Calculated properties

We ran DFT (PBEsol) on a neutral vacancy on the oxygen sublattice (V_{O}) (site 3 of 3) in KCrC4H4O10 (C2/m, monoclinic) (periodic cell with 40 atoms) and found that its theoretical widest DOS gap near the Fermi level EF is 1.145 eV and its theoretical HOMO-LUMO gap is 1.145 eV.
When the (110) Ca5Ag surface (P4/mmm, tetragonal) (8.0 Å thick) is calculated with DFT-LDA (remark: doubtful: it includes the strain energy of another functional's geometry), the E_surf is 0.7 J m⁻².